When a neutral Co-on-Si antisite in Y3CoAl3Si2 (P31m) (27-atom cell) is calculated with SCAN, the DOS within ~0.4 eV of EF is 0.396 states/eV per atom.

We ran r2SCAN on InBi3Te4 (I4/mmm) (remark: doubtful) and found that its DOS within ~0.4 eV of EF is 0.474 states/eV per atom.

We ran PBEsol on the (010) surface plane of MnP-type nickel monogermanide (t_film = 5.1 Å) and found that its DOS within ~0.4 eV of EF is 0.549 states/eV per atom.

We ran r2SCAN+SOC on CaGe3Zn4 (P4/mmm) and found that its DOS within ~0.4 eV of EF is 0.168 states/eV per atom.